DFT results

crystal, symmetry, system, theory, remark, result
spinel nickel cobalt sulfide, -, biaxially strained by -1% in the (001) plane, PET-MAD-S 1.6 (machine-learned potential), -, "energy relative to the unstrained cell 2.009 meV/atom; mean in-plane stress, positive in tension -2.329 GPa"
SnPbMgTe3, #156, +3% strain applied along the [0001] axis, r2SCAN, -, "energy relative to the unstrained cell 4.336 meV/atom; uniaxial stress, positive in tension 1.505 GPa"
Ag5Te2Se, C2/c, -1.2% biaxial strain in the (001) plane, PBEsol, -, "energy relative to the unstrained cell 1.649 meV/atom; mean in-plane stress, positive in tension -0.868 GPa"
BaTiS4, C2/c, -1% biaxial strain in the (100) plane, MACE-MPA-0 (machine-learned potential), -, "energy relative to the unstrained cell 1.051 meV/atom; mean in-plane stress, positive in tension -0.618 GPa"
GaAlIn8As10, #8, "uniaxially strained by +2% along [010], zero transverse strain", PET-OMAD-S (machine-learned potential), -, "energy relative to the unstrained cell 3.254 meV/atom; uniaxial stress, positive in tension 1.871 GPa"
sodium antimonate (NaSbO3), #63, +1% strain applied along the [010] axis, SevenNet-l3i5 (machine-learned potential), -, "energy relative to the unstrained cell 0.844 meV/atom; uniaxial stress, positive in tension 2.244 GPa"
ScPS4, P-1, -0.75% biaxial strain in the (001) plane, PET-OMAD-S+D3(BJ) (machine-learned potential), -, "energy relative to the unstrained cell 0.686 meV/atom; mean in-plane stress, positive in tension -0.738 GPa"
ZnCaSrP2, #36, "biaxially strained by -3% in the (001) plane, cell otherwise fixed", PBEsol, -, "energy relative to the unstrained cell 22.15 meV/atom; mean in-plane stress, positive in tension -5.447 GPa"
rhenium triboride (ReB3), #166, biaxially strained by +3% in the (0001) plane, PET-MAD-S 1.6 (machine-learned potential), -, "energy relative to the unstrained cell 23.71 meV/atom; mean in-plane stress, positive in tension 14.23 GPa"
Co4Ga, I4/m, -3.6% biaxial strain in the (001) plane, LDA, -, "energy relative to the unstrained cell 27.15 meV/atom; mean in-plane stress, positive in tension -12.77 GPa"
Ga6TeSe2S3, #156, +1% strain applied along the [1-100] axis, r2SCAN+D3(BJ), -, "energy relative to the unstrained cell 0.653 meV/atom; uniaxial stress, positive in tension 1.016 GPa"
pyrochlore yttrium ruthenate, -, "uniaxially strained by -1.5% along [001], zero transverse strain", PET-OMat-S (machine-learned potential), -, "energy relative to the unstrained cell 2.594 meV/atom; uniaxial stress, positive in tension -4.657 GPa"
cobalt digermanide (CoGe2), #12, biaxially strained by +1% in the (001) plane, SevenNet-0 (machine-learned potential), -, "energy relative to the unstrained cell 0.821 meV/atom; mean in-plane stress, positive in tension 0.909 GPa"
PdNb2Ta8, #12, "uniaxially strained by +1.6% along [010], zero transverse strain", SevenNet-0 (machine-learned potential), -, "energy relative to the unstrained cell 3.086 meV/atom; uniaxial stress, positive in tension 3.347 GPa"
Pd3PtNb2, #25, "biaxially strained by +1.5% in the (100) plane, cell otherwise fixed", PET-OMAD-S (machine-learned potential), -, "energy relative to the unstrained cell 9.911 meV/atom; mean in-plane stress, positive in tension 6.674 GPa"
SnGe4Si7, #8, biaxially strained by -3% in the (010) plane, LDA, -, "energy relative to the unstrained cell 22.91 meV/atom; mean in-plane stress, positive in tension -5.575 GPa"
InRhRuHf, #215, biaxially strained by +3% in the (111) plane, PET-OMAD-S (machine-learned potential), -, "energy relative to the unstrained cell 29.81 meV/atom; mean in-plane stress, positive in tension 9.364 GPa"
Ni3S, #12, +5.4% [010]/[100] shear strain, MACE-MPA-0 (machine-learned potential), -, energy relative to the unstrained cell 5.553 meV/atom; shear stress 2.715 GPa
FeRu2LaO6, #146, biaxially strained by +1.2% in the (0001) plane, PBEsol, doubtful, "energy relative to the unstrained cell 2.001 meV/atom; mean in-plane stress, positive in tension 2.551 GPa"
MoCu2B4, Immm, +1.5% uniaxial strain along [010], PET-OMat-S (machine-learned potential), -, "energy relative to the unstrained cell 1.506 meV/atom; uniaxial stress, positive in tension 3.553 GPa"
Ga2STe2, #44, biaxially strained by -1.5% in the (100) plane, PET-OMAD-S+D3(BJ) (machine-learned potential), -, "energy relative to the unstrained cell 3.503 meV/atom; mean in-plane stress, positive in tension -1.472 GPa"
MgBi2O6, P42/mnm, +1.5% uniaxial strain along [110], r2SCAN, -, "energy relative to the unstrained cell 2.001 meV/atom; uniaxial stress, positive in tension 3.684 GPa"
C16H11ClO, P1, +1.5% uniaxial strain along [010], PET-OMat-S+D3(BJ) (machine-learned potential), -, "energy relative to the unstrained cell 0.125 meV/atom; uniaxial stress, positive in tension 0.126 GPa"
boron subarsenide (B6As), -, +0.75% [0001]/[11-20] shear strain, PBEsol, -, energy relative to the unstrained cell 0.282 meV/atom; shear stress 1.311 GPa
V6ZrHfGe4, #38, biaxially strained by +2.4% in the (001) plane, MACE-MPA-0 (machine-learned potential), -, "energy relative to the unstrained cell 10.11 meV/atom; mean in-plane stress, positive in tension 3.954 GPa"
Hg2PoTe, P4/mmm, "+3% uniaxial strain along [110], other dimensions held", HSE12, doubtful, energy relative to the unstrained cell 7.054 meV/atom
Sn3TiS7Te, #156, "uniaxially strained by +2.4% along [11-20], zero transverse strain", r2SCAN+rVV10, -, "energy relative to the unstrained cell 4.379 meV/atom; uniaxial stress, positive in tension 2.660 GPa"
SnPt4Sc5, #123, "uniaxially strained by +2.4% along [100], zero transverse strain", PBEsol, doubtful, energy relative to the unstrained cell 4.358 meV/atom
MnNi5, P-62m, -0.75% biaxial strain in the (0001) plane, HSE12s, doubtful, "energy relative to the unstrained cell 1.398 meV/atom; mean in-plane stress, positive in tension -2.053 GPa"
InBi2O4F, #12, "biaxially strained by +1.6% in the (001) plane, cell otherwise fixed", MACE-MPA-0 (machine-learned potential), -, "energy relative to the unstrained cell 4.654 meV/atom; mean in-plane stress, positive in tension 3.050 GPa"
Al4GaPAs4, #160, +1.12% [1-100]/[11-20] shear strain, PET-OMAD-S (machine-learned potential), -, energy relative to the unstrained cell 0.355 meV/atom; shear stress 0.458 GPa
Pb2WMoHf4, #123, biaxially strained by +2% in the (100) plane, MACE-MPA-0 (machine-learned potential), -, "energy relative to the unstrained cell 6.699 meV/atom; mean in-plane stress, positive in tension 2.463 GPa"